Computed values

MnP-type PtSi
functional: DFT (r2SCAN)
electronic density of states near the Fermi level (within about 0.2 eV): 0.229 states/eV per atom

D019 Fe₃Ge (space group P6₃/mmc), (0001) slab, 8.3 Å film
functional: DFT (LDA)
electronic density of states near the Fermi level (within about 0.2 eV): 1.036 states/eV per atom
spin polarisation in the vicinity of the Fermi level: -17.38 %
largest single-site spin moment (m_max): 2.101 Bohr magnetons

PtCu₄ (space group R3̄m), (101̄1) slab, 6.8 Å film
functional: DFT (r2SCAN)
remark: doubtful: the k-mesh, or the interpolation on it, may be too coarse
electronic density of states near the Fermi level (within about 0.2 eV): 0.380 states/eV per atom

PdNiGeSi (space group Pmn2₁), (100) slab, 5.0 Å film
functional: DFT-PBE
electronic density of states near the Fermi level (within about 0.2 eV): 0.387 states/eV per atom